AgZnInSe3 in Cm by r2SCAN+rVV10 and r2SCAN => elastic constant C$_{11}$ 94.7 GPa, elastic constant C$_{12}$ 38.4 GPa, elastic constant C$_{13}$ 46.5 GPa, elastic constant C$_{22}$ 84.0 GPa, elastic constant C$_{23}$ 47.3 GPa, elastic constant C$_{33}$ 81.1 GPa